We ran HSE on KPb2AcCl8 (Pmmm) and found that its calculated E_g is 4.36 eV.
When orthorhombic BaGa₂Si₂ (Cmcm) is calculated with HSE, the calculated E_g is 0.00 eV.
We ran HSE on monoclinic K₃Zn₂PtO₆ (C2/m) and found that its calculated E_g is 0.00 eV.
When monoclinic Li₅GeP₃ (P2₁/c) is calculated with HSE, the calculated E_g is 1.52 eV.
When BaBi (C2/m) is calculated with HSE, the calculated E_g is 0.00 eV.
When tetragonal Zn₂GeSiAs₄ (I-4) is calculated with HSE, the calculated E_g is 1.41 eV.
When rhombohedral Fe₃O₂(O₂)₃ (R-3m) is calculated with HSE, the calculated E_g is 0.00 eV.
When Pr2Co15Al2 (R-3m) is calculated with r²SCAN (remark: 4f levels left out), the calculated E_g is 0.00 eV.
When TlCdVO4 (P21/m) is calculated with HSE, the calculated E_g is 3.98 eV.
When triclinic C₃₀H₂₈S₂ (P-1) is calculated with r²SCAN+rVV10, the calculated E_g is 2.81 eV.
When tetragonal WMnRh₂ (I4/mmm) is calculated with r²SCAN, the calculated E_g is 0.00 eV.
We ran HSE on orthorhombic KGdBeSe₃ (Cmcm) and found that its calculated E_g is 2.89 eV.
We ran HSE on monoclinic NiSbAs (P2/m) and found that its calculated E_g is 0.00 eV.
Measurements on Al0.8Ga0.2Sb (alloy, F-43m) find a band gap of 1.49 eV (300 K, cast ingot, p-type 8.6e17 to 2.8e18 cm-3, optical). We ran HSE on GaAl4Sb5 (Imm2) and found that its calculated E_g is 1.60 eV.
We ran r²SCAN on rhombohedral Ba₂ScTiS₆ (R-3m) and found that its calculated E_g is 0.00 eV.
We ran HSE on orthorhombic NaGaCl₄ (P2₁2₁2₁) and found that its calculated E_g is 5.89 eV.
When cubic La₄SeS₃ (Pm-3m) is calculated with HSE, the calculated E_g is 0.00 eV.
When hexagonal Am₂O₃ is calculated with HSE, the calculated E_g is 2.36 eV.
We ran r²SCAN on tetragonal Sc₂ZrSnN (P4/mmm) and found that its calculated E_g is 0.00 eV.
When monoclinic NaLiNpS₃ (P2₁/m) is calculated with HSE, the calculated E_g is 2.42 eV.
We ran GW (G0W0 from r²SCAN) on monoclinic TaMoO₅ (C2/c) and found that its calculated E_g is 1.12 eV.
When Ba2SnGeSe5 (Cmc21) is calculated with HSE, the calculated E_g is 0.00 eV.
We ran HSE on triclinic HSCl₇ (P-1) and found that its calculated E_g is 3.38 eV.
When CsLaSnSe3 (P21/m) is calculated with HSE, the calculated E_g is 1.51 eV.